Simulation summary

| Compound | Symmetry | System | Method | Volume [Å^3/atom] |
|---|---|---|---|---|
| Na3AgO | Pm-3m | under biaxial strain of -0.8% in the (001) plane | DFT-PBEsol | 19.3 |